| Formula | Space group | Functional | Remark | Enthalpy of mixing ΔH_mix from the Cm end members Ga3Al2P2As3 and In3Al2P2As3 [meV atom⁻¹] |
|---|---|---|---|---|
| Al2 As3 Ga1 In2 P2 | Pm, No. 6 | DFT-r2SCAN | doubtful: it includes the strain energy of another functional's geometry | -0.096 |